DFT results

According to r2SCAN+rVV10, initially bare Nb(110), after adsorbing 9.8 S per nm² (0.92 nm² cell) (remark: a rebuilt layer, which a real surface needn't reach; from a provisional projection) has a mean ICOHP of the intact back bonds to Nb before the modification (lifted surface Nb bonded to 6 S of the added atoms) of -2.16 eV and a mean ICOHP of the intact back bonds to Nb after the modification (lifted surface Nb bonded to 6 S of the added atoms) of -1.20 eV.